## InGaAlN3 (001) surface (space group P21, No. 4), 4.9 Å slab
PBE+D3 results
electron affinity: 4.38 eV

## ilmenite-type MnSnO3 (space group R-3, No. 148), neutral tin vacancy (V_Sn), 40-atom supercell, referenced to the pure elements
PBE results
energy of formation: 1.53 eV